DFT-PBEsol predicts that NbTaNaKO6 (F-43m, cubic) has an orientationally averaged electronic relative permittivity ε_r,∞ of 5.838, a long-wavelength refractive index n_∞ averaged over polarisation directions of 2.416 and a birefringence (n_e − n_o) of 0.000.

PBE+D3(BJ) predicts that Na2BrCl (P4/mmm, tetragonal) has an orientationally averaged electronic relative permittivity ε_r,∞ of 2.661, a long-wavelength refractive index n_∞ averaged over polarisation directions of 1.631 and a birefringence (n_e − n_o) of -0.006.